Calculated properties

formula	method	nearest-neighbour distance to Cu at the saddle point for the most facile hop [Å]	perpendicular height at the transition state for the most favourable hop, referenced to the clean surface's highest atom [Å]	net atomic charge from Bader analysis at the saddle of the easiest hop [e]	unsigned Hirshfeld spin moment of the adatom in the transition state for the easiest hop [Bohr magnetons]
a single Ta adatom on Cu(111)	r2SCAN+rVV10	2.42	1.84	0.64	2.04